First-principles data

Within RPBE on r2SCAN geometries, Ta solute in intermetallic RuTi (Pm$\bar{3}$m) (rich limits set by the pure elements or spontaneous vacancies, ignoring other compounds) (remark: the same calculation in r2SCAN missed its lab check; this route is in doubt) is found to have an equilibrium activation energy Q for diffusion via Ru vacancies in the Ru-rich limit, measured from its lowest-energy site of 9.18 eV and an equilibrium E$_{a}$ for Ru-vacancy-assisted diffusion from the ground-state site, Ti-rich of 4.92 eV.